Computed values

## Ge8Te5Se3, sheet
PET-OMAD-S (machine-learned potential) results
enthalpy of mixing from the two-dimensional end members GeTe and GeSe of the same structure type: 4.573 meV atom⁻¹